Simulation summary

HSE06+BSE gives ordered Sn0.5Si0.5O2 in I4_1/a a refractive index at 589 nm with excitons of 2.012. PET-MAD-S 1.6 (machine-learned potential) gives Ba2TlTaO6 in Fm-3m a volume of 15.0 Å³/atom.